wurtzite AlN (P63mc), interstitial H next to interstitial N, charge +1, spin 1/2, about C1 symmetry, nucleus: Al with 4 N at 1.84 to 1.93 Å, 2.73 Å from the atom with the most spin; r2SCAN on HSE06 geometries (remark: the isotropic part lacks core polarization); isotropic ²⁷Al hyperfine coupling a: 36.5 MHz; axial ²⁷Al hyperfine coupling b (A∥ = a + 2b): 5.66 MHz
corundum (alumina), vacancy–F defect pair (V$_\text{Al}$–F$_\text{O}$), charge 0, spin 1, about C1 symmetry, nucleus: Al with 6 O at 1.84 to 2.00 Å, 1.87 Å from the atom with the most spin; HSE06 (remark: the isotropic part lacks core polarization); isotropic ²⁷Al hyperfine coupling a: -10.0 MHz; axial ²⁷Al hyperfine coupling b (A∥ = a + 2b): 0.58 MHz